Calculated properties

Ge5SSe2Te2 (R3m); LAK (remark: doubtful: it includes the strain energy of another functional's geometry); heat of formation: 0.05 eV atom⁻¹
PbSiS3 (R3c, #161); DFT-PBE; heat of formation: -0.48 eV atom⁻¹
3R-ZnIn2S4; r²SCAN+D4; heat of formation: -0.81 eV atom⁻¹
In5NAs4 (R3m, #160); DFT (LDA) (remark: doubtful: it includes the strain energy of another functional's geometry); heat of formation: -0.04 eV atom⁻¹
Ta4Fe4Bi3Sb (P-43m, #215); rSCAN; heat of formation: 0.14 eV atom⁻¹
CuS2 (Pa-3, #205); PET-OMat-S (machine-learned potential); heat of formation: -0.10 eV atom⁻¹
CoAg (R-3m, #166); DFT-PBEsol (remark: doubtful: it includes the strain energy of another functional's geometry); heat of formation: 0.47 eV atom⁻¹
MnHgTe2 (R3m, #160); PET-OMat-S (machine-learned potential) (remark: not the ground state); heat of formation: -0.13 eV atom⁻¹